Simulation summary

rhombohedral MgCaO2 (R-3m) by PBEsol -> ε(0) 13.7
tetragonal Fr2AgScBr2Cl4 (I4/mmm) by PBEsol -> ε(0) 11.0